Simulation summary

r2SCAN run on Si5Ge3 (P-43m) (remark: doubtful: two programs disagree under PBEsol) finished: mixing energy relative to Ge and Si in the Fd3̄m structure = 11.12 meV per atom